Within HISS, Zr6N6Te2S (P-31m) (remark: doubtful: the cell and its end members may not have kept one structure) is found to have an alloy formation enthalpy from the P-3m1 parent compounds Zr2N2Te and Zr2N2S of 39.42 meV atom⁻¹.